First-principles data

r2SCAN predicts that AuInZrS$_3$ (No. 63) has a nearest neighbours (Au–S) of 2.40 Å, a nearest neighbours (Zr–S) of 2.57 Å and a nearest neighbours (In–S) of 2.70 Å.
r2SCAN predicts that DyTl (No. 221) (remark: metallic, and in good metals electrons carry most of the heat) has a bulk over shear modulus of 3.15, a longitudinal sound speed of 2.78 km/s, a transverse sound speed of 1.31 km/s, a mean sound speed of 1.48 km/s, a Debye temperature of 147 K and a minimum lattice thermal conductivity of 0.34 W/(m K).
r2SCAN gives CdAlCrS$_4$ (No. 91) a volume of 19.4 Å³/atom.
r2SCAN shifted to the HSE06 gap gives Ba5Ru2O9(O2) (C2/c) a refractive index at 589 nm (at 21° from b) of 2.26, a refractive index at 589 nm (at 21° from a) of 2.29 and a refractive index at 589 nm (at 5° from c) of 2.38.
r2SCAN predicts that Ra$_2$PuAmO$_6$ (No. 225) has a nearest neighbours (Pu–O) of 2.17 Å, a nearest neighbours (Am–O) of 2.27 Å and a nearest neighbours (Ra–O) of 3.14 Å.
r2SCAN gives ScGaSn (No. 63) a states at the Fermi level of 0.50 per eV per atom.
r2SCAN+rVV10 predicts that CsCeGeTe$_3$ (No. 63) has a net moment of 0.00 μB/atom.
r2SCAN with spin–orbit coupling predicts that RbNaTlF$_3$ (No. 11) has a valence spin splitting of 0.00 meV, a valence spin splitting coefficient α of 0.00 eV Å, a conduction spin splitting of 0.00 meV and a conduction spin splitting coefficient α of 0.00 eV Å.
r2SCAN+rVV10 predicts that C$_6$H$_6$N$_6$S (No. 14) has a mean electron mass of 4.70 m_e.
r2SCAN+rVV10 predicts that Cs$_3$BAs$_2$ (No. 15) has an elastic constant (C44) of 8.3 GPa, an elastic constant (C55) of 7.9 GPa, an elastic constant (C66) of 6.7 GPa, an elastic constant (C15) of -3.0 GPa, an elastic constant (C25) of 1.8 GPa and an elastic constant (C35) of 0.8 GPa.
r2SCAN+rVV10 gives La$_5$SnTe$_4$ (No. 87) a unscreened plasma energy of free electrons of 3.78 eV, a least unscreened plasma energy over polarisations of 3.61 eV, a lowest plasmon of 1.19 eV, a width of clear window above plasmon of 0.00 eV, a sunlight absorbed by an opaque piece of 61 % and a daylight through a 10 nm film of 51 %.
r2SCAN gives the Mössbauer hyperfine parameters of 119Sn in Cs$_3$KCd$_2$Sn$_2$ (No. 6) a mean isomer shift against CaSnO3 or SnO2 of 2.08 mm/s.
r2SCAN gives LaPt2GaAl (P4/nmm) an interband ε2 (3 eV) of 7.8 and an interband ε2 (5 eV) of 8.3.
r2SCAN+rVV10 gives C$_{12}$H$_4$O$_2$S$_5$ (No. 2) an electrons per atom (filled shells, S 3p) of 3.3 and a band centre from the valence band top (filled shells, S 3p) of -5.00 eV.
r2SCAN+rVV10 predicts that o'-P$_2$O$_5$ has a calculated band gap of 6.18 eV. Experiment gives P2O5 (amorphous) an optical gap of 8.6 eV (UV absorption edge).
r2SCAN gives Ba$_6$Pt$_2$Ag (No. 146) a volume of 46.9 Å³/atom.